Simulation summary

Formula & System & Functional & Remark & Thermodynamic transition level ε(+2/+1) relative to the 4H-SiC valence band maximum [eV] & Thermodynamic transition level ε(+1/0) relative to the 4H-SiC valence band maximum [eV] \\
\hline
oxygen interstitial (O_i) in the vicinity of the SiO2–4H-SiC(11-20) interface & on the a-SiO2 side, 1.0 Å from interface 2, bonds to Si: 2 at charge +2, 2 at charge -2 & HISS & one site in one model; includes a wider rearrangement of the stack; the defect moves or rebonds away from this site; its depth differs with its charge; the same calculation in HSE06 missed its lab check & 2.24 & 2.25 \\